We ran MACE-MPA-0 (machine-learned potential) on CsKPH [P3m1, #156] (remark: without LO-TO splitting) and found that its highest phonon wavenumber at q = 0 (without LO–TO splitting) is 2097 cm⁻¹.
We ran r2SCAN+D4 on orthorhombic magnesium silicon nitride [Pna2_1, #33] (under biaxial strain of +0.8% in the (001) plane) and found that its volume per atom is 11 Å³/atom.
When KSnFI2 [P2_1/m, #11] is calculated with SevenNet-l3i5+D3(BJ) (machine-learned potential) (remark: doubtful: it relaxed to a cell whose proportions differ from the given one's by over 8%), the Voigt–Reuss–Hill shear modulus is 6.86 GPa, the Hill Young's modulus EH is 17.74 GPa and the ν (Hill average) is 0.293.
When GaAl2Sb3 [Imm2, #44] is calculated with HSE06, the calculated bandgap is 1.4 eV.